{"compound": "CoNi3(0001) surface", "space_group": "P63/mmc, hexagonal", "system": "slab thickness = 6.0 Å", "method": "WC", "remark": "doubtful: it includes the strain energy of another functional's geometry", "surface energy [J/m2]": 2.25}
{"compound": "wurtzite MgO", "space_group": "P63mc", "system": "(10-10) surface, 11.4 Å film", "method": "MACE-MPA-0 (machine-learned potential)", "surface energy [J/m2]": 1.29, "experiment": "MgO (phase not stated): surface energy = 1.2 J/m² (single crystal, 77 K, approximate mean effective surface energy to initiate cleavage, pre-cracked and tested at -196 C, double-cantilever beam cleavage)"}
{"compound": "AlGaP2(11-20) surface", "space_group": "P3m1, trigonal", "system": "slab thickness = 5.7 Å", "method": "r2SCAN", "surface energy [J/m2]": 0.94}
{"compound": "Br2CuO2Sr2(100) surface", "space_group": "I4/mmm, tetragonal", "system": "slab thickness = 6.0 Å", "method": "PET-OMat-S (machine-learned potential)", "surface energy [J/m2]": 0.93}
{"compound": "Al2Co(11-20) surface", "space_group": "P-3m1, trigonal", "system": "slab thickness = 5.5 Å", "method": "PBEsol", "surface energy [J/m2]": 1.79}
{"compound": "MoO2(001) surface", "space_group": "Fd-3m, cubic", "system": "slab thickness = 4.1 Å", "method": "r2SCAN", "surface energy [J/m2]": 0.36}
{"compound": "clinopyroxene MgGeO3", "space_group": "C2/c", "system": "(001) surface, 7.7 Å film", "method": "PBE+D3(BJ)", "remark": "doubtful: it includes the strain energy of another functional's geometry", "surface energy [J/m2]": 1.56}
{"compound": "FeS4Ti2(001) surface", "space_group": "C2/m, monoclinic", "system": "slab thickness = 10.1 Å", "method": "vdW-DF-C09", "remark": "doubtful: it includes the strain energy of another functional's geometry", "surface energy [J/m2]": 1.99}
{"compound": "ZrN", "space_group": "P63/mmc", "system": "(10-10) surface, 11.1 Å film", "method": "PBE", "surface energy [J/m2]": 2.05}
{"compound": "PtRu2(001) surface", "space_group": "Immm, orthorhombic", "system": "slab thickness = 4.1 Å", "method": "MACE-MPA-0 (machine-learned potential)", "surface energy [J/m2]": 2.97}
{"compound": "I2Sr(001) surface", "space_group": "Pnma, orthorhombic", "system": "slab thickness = 4.3 Å", "method": "PET-MAD-S 1.6+D3(BJ) (machine-learned potential)", "surface energy [J/m2]": 0.33}
{"compound": "AgCu2TiW(110) surface", "space_group": "I4mm, tetragonal", "system": "slab thickness = 3.8 Å", "method": "r2SCAN", "surface energy [J/m2]": 1.77}
{"compound": "Al2As4In3Sb(11-20) surface", "space_group": "R3m, rhombohedral", "system": "slab thickness = 6.5 Å", "method": "PBE+D3", "remark": "doubtful: it includes the strain energy of another functional's geometry", "surface energy [J/m2]": 0.66}
{"compound": "PtS4Sn(110) surface", "space_group": "Imma, orthorhombic", "system": "slab thickness = 5.1 Å", "method": "PBE", "remark": "doubtful: it includes the strain energy of another functional's geometry", "surface energy [J/m2]": 0.54}
{"compound": "cinnabar-type CdTe(10-10) surface", "system": "slab thickness = 5.3 Å", "method": "PBEsol", "remark": "doubtful: it includes the strain energy of another functional's geometry", "surface energy [J/m2]": 0.36}
{"compound": "Al2Ba3Si2(100) surface", "space_group": "Immm, orthorhombic", "system": "slab thickness = 10.6 Å", "method": "PBE", "remark": "doubtful: it includes the strain energy of another functional's geometry", "surface energy [J/m2]": 0.78}
{"compound": "Ba3In2O6", "space_group": "I4/mmm", "system": "(101) surface, 8.2 Å film", "method": "PBEsol", "surface energy [J/m2]": 0.69}
{"compound": "TiSnSe4", "space_group": "Imma", "system": "(110) surface, 10.4 Å film", "method": "PBEsol", "surface energy [J/m2]": 0.28}
{"compound": "In2GaAlSb4", "space_group": "P3m1", "system": "(11-20) surface, 6.7 Å film", "method": "PBEsol", "surface energy [J/m2]": 0.44}
{"compound": "MgCdZn2O4", "space_group": "Cm", "system": "(010) surface, 8.3 Å film", "method": "PBEsol", "surface energy [J/m2]": 0.99}
{"compound": "Fe3Ge(111) surface", "space_group": "Pm-3m, cubic", "system": "slab thickness = 8.3 Å", "method": "PBE", "remark": "doubtful: it includes the strain energy of another functional's geometry", "surface energy [J/m2]": 1.47}
{"compound": "TiVSi4", "space_group": "F222", "system": "(110) surface, 8.1 Å film", "method": "LDA", "remark": "doubtful: it includes the strain energy of another functional's geometry", "surface energy [J/m2]": 2.71}
{"compound": "CrNbO4", "space_group": "I-4m2", "system": "(100) surface, 5.8 Å film", "method": "PBEsol", "surface energy [J/m2]": 1.12}
{"compound": "C2NbTa(11-20) surface", "space_group": "R-3m, rhombohedral", "system": "slab thickness = 4.7 Å", "method": "PBE", "remark": "doubtful: it includes the strain energy of another functional's geometry", "surface energy [J/m2]": 3.34}
{"compound": "orthorhombic tridymite (O2Si)", "space_group": "C2221, orthorhombic", "system": "(110) face, slab thickness = 13.2 Å", "method": "SevenNet-0 (machine-learned potential)", "surface energy [J/m2]": 1.69, "experiment": "O2Si (phase not stated): mean surface energy = 0.287 J/m² (surface free energy in vacuo)"}
{"compound": "cubic K2SiF6", "space_group": "Fm-3m", "system": "(110) surface, 11.4 Å film", "method": "PET-MAD-S 1.6 (machine-learned potential)", "surface energy [J/m2]": 0.25}
{"compound": "GeNiPdSi(010) surface", "space_group": "Pmc21, orthorhombic", "system": "slab thickness = 11.8 Å", "method": "LDA", "surface energy [J/m2]": 1.92}
{"compound": "Ge4ScTa(110) surface", "space_group": "F222, orthorhombic", "system": "slab thickness = 4.4 Å", "method": "WC", "remark": "doubtful: it includes the strain energy of another functional's geometry", "surface energy [J/m2]": 1.28}
{"compound": "wurtzite BP(10-10) surface", "system": "slab thickness = 16.6 Å", "method": "RPBE", "remark": "doubtful: it includes the strain energy of another functional's geometry", "surface energy [J/m2]": 1.48}
{"compound": "CaMg2Sb2", "space_group": "P-3m1", "system": "(10-11) surface, 17.7 Å film", "method": "rSCAN", "remark": "doubtful: it includes the strain energy of another functional's geometry", "surface energy [J/m2]": 0.80}
{"compound": "MgHf2O5", "space_group": "Cmcm", "system": "(010) surface, 10.4 Å film", "method": "PW91", "remark": "doubtful: it includes the strain energy of another functional's geometry", "surface energy [J/m2]": 1.85}
{"compound": "CuLiO2(100) surface", "space_group": "C2/m, monoclinic", "system": "slab thickness = 10.0 Å", "method": "PBEsol", "surface energy [J/m2]": 0.25}